Computed values

crystal & space group & functional & result \\
\hline
BaNaPS$_{4}$ & #11 & r²SCAN+rVV10 & minimum phosphorus–sulfur bond distance d$_{min}$ 2.02 Å; minimum sodium–sulfur bond distance d$_{min}$ 2.92 Å; minimum barium–sulfur bond distance d$_{min}$ 3.17 Å \\
PtRbTe$_{3}$U & #63 & r²SCAN+rVV10 & minimum platinum–tellurium bond distance d$_{min}$ 2.64 Å; minimum uranium–tellurium bond distance d$_{min}$ 3.01 Å; minimum rubidium–tellurium bond distance d$_{min}$ 3.59 Å \\
MgHf3Co4 & R-3m & r2SCAN & minimum hafnium–cobalt bond distance d$_{min}$ 2.64 Å; minimum magnesium–cobalt bond distance d$_{min}$ 2.72 Å \\
Ti3V3Pt2 & R32 & r2SCAN & minimum titanium–vanadium bond distance d$_{min}$ 2.45 Å; minimum vanadium–platinum bond distance d$_{min}$ 2.73 Å \\
In$_{4}$La$_{5}$Y$_{2}$ & #10 & r2SCAN & minimum yttrium–indium bond distance d$_{min}$ 3.18 Å; minimum lanthanum–yttrium bond distance d$_{min}$ 3.38 Å; minimum lanthanum–indium bond distance d$_{min}$ 3.41 Å \\
Ag$_{2}$BaO$_{4}$Si & #121 & r2SCAN & minimum silicon–oxygen bond distance d$_{min}$ 1.65 Å; minimum silver–oxygen bond distance d$_{min}$ 2.32 Å; minimum barium–oxygen bond distance d$_{min}$ 2.86 Å \\
V5GaGe2 & I4/mcm & r2SCAN & minimum Ga–Ga interatomic distance 2.41 Å; minimum V–V interatomic distance 2.41 Å; minimum vanadium–germanium bond distance d$_{min}$ 2.54 Å \\
Co$_{2}$Ir$_{3}$Rh$_{2}$ & #12 & r2SCAN & minimum Ir–Ir interatomic distance 2.60 Å; minimum cobalt–iridium bond distance d$_{min}$ 2.62 Å; minimum cobalt–rhodium bond distance d$_{min}$ 2.62 Å \\
BaIn$_{2}$Pd$_{4}$Sn & #166 & r2SCAN & minimum palladium–tin bond distance d$_{min}$ 2.64 Å; minimum palladium–indium bond distance d$_{min}$ 2.69 Å; minimum barium–palladium bond distance d$_{min}$ 3.45 Å \\
C$_{16}$H$_{10}$N$_{2}$OS & #2 & r²SCAN+rVV10 & minimum hydrogen–oxygen bond distance d$_{min}$ 0.98 Å; minimum carbon–hydrogen bond distance d$_{min}$ 1.08 Å; minimum carbon–nitrogen bond distance d$_{min}$ 1.16 Å; minimum C–C interatomic distance 1.37 Å; minimum carbon–sulfur bond distance d$_{min}$ 1.75 Å \\
CoMgNi & #38 & r2SCAN & minimum Co–Co interatomic distance 2.31 Å; minimum Ni–Ni interatomic distance 2.36 Å; minimum cobalt–nickel bond distance d$_{min}$ 2.38 Å; minimum magnesium–nickel bond distance d$_{min}$ 2.76 Å \\
HfNbSb & #59 & r2SCAN & minimum niobium–antimony bond distance d$_{min}$ 2.84 Å; minimum hafnium–antimony bond distance d$_{min}$ 2.87 Å \\
Mo$_{5}$Nb$_{4}$Ti & #123 & r2SCAN & minimum titanium–molybdenum bond distance d$_{min}$ 2.76 Å; minimum niobium–molybdenum bond distance d$_{min}$ 2.77 Å \\
MoTiV & #156 & r2SCAN & minimum vanadium–molybdenum bond distance d$_{min}$ 2.62 Å; minimum titanium–molybdenum bond distance d$_{min}$ 2.66 Å \\
KVOCl4 & C2 & r²SCAN+rVV10 & minimum vanadium–oxygen bond distance d$_{min}$ 1.58 Å; minimum vanadium–chlorine bond distance d$_{min}$ 2.26 Å; minimum potassium–chlorine bond distance d$_{min}$ 3.15 Å \\
TiCoAl & P63/mmc & r2SCAN & minimum Co–Co interatomic distance 2.40 Å; minimum titanium–cobalt bond distance d$_{min}$ 2.46 Å; minimum titanium–aluminum bond distance d$_{min}$ 2.67 Å; minimum Al–Al interatomic distance 2.69 Å \\
Pt$_{6}$SnY & #123 & r2SCAN & minimum Pt–Pt interatomic distance 2.83 Å; minimum platinum–tin bond distance d$_{min}$ 2.83 Å; minimum yttrium–platinum bond distance d$_{min}$ 2.88 Å \\
MnPd2Te2 & Ibam & r2SCAN & minimum manganese–palladium bond distance d$_{min}$ 2.76 Å; minimum manganese–tellurium bond distance d$_{min}$ 2.78 Å \\
cesium tetraiodozincate (Cs$_{2}$ZnI$_{4}$) & #62 & r²SCAN+rVV10 & minimum zinc–iodine bond distance d$_{min}$ 2.59 Å; minimum cesium–iodine bond distance d$_{min}$ 3.77 Å \\
Fe$_{3}$Ir$_{2}$Ni & #65 & r2SCAN & minimum iron–iridium bond distance d$_{min}$ 2.55 Å; minimum iron–nickel bond distance d$_{min}$ 2.55 Å \\
Ca3CdN & Pm-3m & r2SCAN & minimum calcium–nitrogen bond distance d$_{min}$ 2.46 Å; minimum calcium–cadmium bond distance d$_{min}$ 3.48 Å \\
Cu$_{3}$O$_{6}$S & #4 & r²SCAN+U & minimum sulfur–oxygen bond distance d$_{min}$ 1.46 Å; minimum copper–oxygen bond distance d$_{min}$ 1.87 Å \\
Ba6P2ON & C2/m & r²SCAN+rVV10 & minimum barium–nitrogen bond distance d$_{min}$ 2.68 Å; minimum barium–oxygen bond distance d$_{min}$ 2.70 Å; minimum barium–phosphorus bond distance d$_{min}$ 3.18 Å \\
HfNi$_{4}$Sn & #216 & r2SCAN & minimum Ni–Ni interatomic distance 2.41 Å; minimum hafnium–nickel bond distance d$_{min}$ 2.84 Å; minimum nickel–tin bond distance d$_{min}$ 2.84 Å \\
NNaNbO & #57 & r2SCAN & minimum niobium–oxygen bond distance d$_{min}$ 1.88 Å; minimum niobium–nitrogen bond distance d$_{min}$ 2.02 Å; minimum sodium–oxygen bond distance d$_{min}$ 2.28 Å \\
CaPd2Bi2 & P21/m & r2SCAN & minimum palladium–bismuth bond distance d$_{min}$ 2.73 Å; minimum calcium–palladium bond distance d$_{min}$ 3.04 Å \\
HfNbTiZr & #99 & r2SCAN & minimum titanium–niobium bond distance d$_{min}$ 2.71 Å; minimum hafnium–niobium bond distance d$_{min}$ 2.97 Å; minimum zirconium–titanium bond distance d$_{min}$ 3.01 Å \\
Ca$_{4}$Ga$_{3}$Rh & #25 & r2SCAN & minimum rhodium–gallium bond distance d$_{min}$ 2.47 Å; minimum Ga–Ga interatomic distance 2.59 Å; minimum calcium–rhodium bond distance d$_{min}$ 2.98 Å; minimum calcium–gallium bond distance d$_{min}$ 3.06 Å \\
LiScPuCl6 & P-31c & r²SCAN+U & minimum scandium–chlorine bond distance d$_{min}$ 2.51 Å; minimum lithium–chlorine bond distance d$_{min}$ 2.56 Å; minimum plutonium–chlorine bond distance d$_{min}$ 2.87 Å \\
C12H9ClN2O & P-1 & r²SCAN+rVV10 & minimum hydrogen–nitrogen bond distance d$_{min}$ 1.02 Å; minimum carbon–hydrogen bond distance d$_{min}$ 1.08 Å; minimum carbon–oxygen bond distance d$_{min}$ 1.23 Å; minimum carbon–nitrogen bond distance d$_{min}$ 1.33 Å; minimum C–C interatomic distance 1.38 Å; minimum carbon–chlorine bond distance d$_{min}$ 1.74 Å \\
Ba$_{2}$O$_{6}$PuTc & #225 & r2SCAN & minimum technetium–oxygen bond distance d$_{min}$ 2.02 Å; minimum plutonium–oxygen bond distance d$_{min}$ 2.20 Å; minimum barium–oxygen bond distance d$_{min}$ 2.99 Å \\
Al$_{5}$TaTi$_{4}$ & #123 & r2SCAN & minimum Al–Al interatomic distance 2.82 Å; minimum Ta–Ta interatomic distance 2.82 Å; minimum Ti–Ti interatomic distance 2.82 Å \\